Q: What does PBEsol on HSE06 geometries give for the B–Al complex (B_N–Al_B) in hexagonal BN (at the measured lattice, charge +3, spin 1/2, about Cs symmetry, nucleus: B with 3 N at 1.43 to 1.55 Å, 2.47 Å from the atom with the most spin)?
A: The isotropic ¹¹B hyperfine coupling constant is 12.6 MHz, the dipolar hyperfine coupling T of ¹¹B (A∥ = a_iso + 2T) is -1.05 MHz, the ¹¹B quadrupolar coupling constant C_Q is 3.28 MHz and the spin density integrated over the atom's Voronoi cell is 0.029 electrons.